With PBEsol on r²SCAN+rVV10 geometries, we obtain for a free-standing (100) slab of monoclinic (P21/c) Hf0.5Zr0.5O2 with 6 cation layers (27 Å² in-plane cell with alternate Hf and Zr layers, 1 O replaced by 1 × 2 Cl at each of the two surfaces) (remark: not checked against measurements) a surface energy γ (mean of both faces, relative to the crystal and free HCl and H2O at 0 K) of 0.95 J/m², a formation energy relative to bulk monoclinic P21/c and gas-phase HCl and H2O at 0 K of 270.9 meV per cation, an E(products) − E(reactants) per O replaced by 2 Cl when the clean slab reacts with HCl and liberates H2O of -1.281 eV and a magnitude of the vacuum potential step across the slab of 0.00 eV.
With r²SCAN on r²SCAN+rVV10 geometries, we obtain for a free-standing (010) slab of monoclinic (P21/c) ZrO2 with 6 cation layers (H2O uptake: 1 per 27 Å² per face) (remark: the same calculation in r2SCAN+rVV10 missed its lab check) a surface energy γ (mean of both faces, relative to the crystal and free H2O at 0 K) of 0.62 J/m² and a ΔE per adsorbed H2O with respect to the clean film (negative when adsorption is favored) of -1.281 eV.
Calculations on the 6-cation-layer brookite TiO2(100) slab in vacuum (indices w.r.t. 9.2×5.4×5.1 Å cell, O swapped for 2 F on both sides, 1× per side per 28 Å²) with LDA on r²SCAN+rVV10 geometries (remark: not checked against measurements) yield a surface energy γ (mean of both faces, relative to the crystal and free HF and H2O at 0 K) of 0.19 J/m², an E(products) − E(reactants) per O replaced by 2 F when the clean slab reacts with HF and liberates H2O of -1.772 eV and a magnitude of the vacuum potential step across the slab of 0.00 eV.
With PBEsol on r²SCAN+rVV10 geometries, we obtain for a free-standing (010) film of 7 cation layers cut from polar orthorhombic (Pca21) HfO2 (polar axis c, bare) (remark: not checked against measurements) a surface energy γ (mean of both faces) of 2.00 J/m², an energy difference E − Em (m: bulk monoclinic P21/c phase) of 528.4 meV per cation, a bulk energy of the parent phase with respect to monoclinic P21/c bulk of 60.0 meV per cation and a magnitude of the vacuum potential step across the slab of 0.18 eV.
With PBEsol on r²SCAN+rVV10 geometries, we obtain for a free-standing (100) film of 8 cation layers cut from body-centred tetragonal (P42/mnm) GaN (indexed on a 5.5 × 5.5 × 3.2 Å cell, bare) (remark: not checked against measurements) a surface energy γ (mean of both faces) of 1.21 J/m², an energy above the bulk wurtzite phase (P63mc) of 278.8 meV per cation, an energy of the crystal that it was cut from relative to the bulk wurtzite (P63mc) phase of 114.1 meV per cation and a magnitude of the vacuum potential step across the slab of 0.00 eV.
With one-shot HSE06 on r²SCAN+rVV10 orbitals and geometries, we obtain for an unsupported w-ZnO(0001) film (P6_3mc, 3 cation layers) (2×2 cell (36 Å²), adsorbed ion pairs at 2 per cell, F⁻ on the positive face, H⁺ on the negative face) (remark: not checked against measurements) a surface energy γ (mean of both faces, relative to the crystal and free HF at 0 K) of 0.27 J/m² and an energy above the bulk hexagonal wurtzite phase (P63mc) plus free HF at 0 K of 101.0 meV per cation.
With rev-vdW-DF2, we obtain for the orthorhombic rhodium silicide (011) surface [Pnma] (outer planes as cut: Si2/Rh2/Rh2/Si2 at depths of 0.0/0.7/1.0/1.7 Å, axes: 5.6 × 3.1 × 6.4 Å) (remark: not checked against measurements) a surface energy γ of 1.71 J/m².
With r²SCAN on r²SCAN+rVV10 geometries, we obtain for a free-standing (001) film of 6 cation layers cut from α-PbO2-type (Pbcn) GeO2 (indexed on a 4.3 × 5.3 × 4.8 Å cell, bare) (remark: not checked against measurements) a surface energy γ (mean of both faces) of 1.57 J/m², a relative energy E_rel (bulk P42/mnm rutile = 0) of 483.3 meV per cation, an E_rel of the parent bulk (ref. bulk rutile, P42/mnm) of 108.8 meV per cation and a magnitude of the vacuum potential step across the slab of 0.00 eV.
Calculations on the (001) surface of ZrSi2 [Cmcm] (axes: 3.7 × 14.8 × 3.7 Å) with RPBE//rev-vdW-DF2 (remark: not checked against measurements) yield a surface energy γ of 1.30 J/m².
With optB88-vdW//rev-vdW-DF2, we obtain for the hexagonal vanadium disilicide (0001) surface [P6_222] (remark: not checked against measurements) a surface energy γ of 2.18 J/m².
With r²SCAN+rVV10//rev-vdW-DF2, we obtain for the orthorhombic scandium monosilicide (110) surface [Cmcm] (outer planes as cut: Sc/Sc/Si/Si at depths of 0.0/1.0/2.1/2.7 Å, axes: 4.0 × 9.9 × 3.7 Å) (remark: not checked against measurements) a surface energy γ (at mid-range chemical potentials) of 2.49 J/m².
With r²SCAN+rVV10, we obtain for a free-standing (100) film of 6 cation layers cut from rutile (P42/mnm) SnO2 (in-plane lattice relaxed, with areas as cut, bare) (remark: not checked against measurements) a surface energy γ (mean of both faces) of 1.64 J/m², a relative energy E_rel (bulk P42/mnm rutile = 0) of 518.0 meV per cation and a magnitude of the vacuum potential step across the slab of 0.00 eV.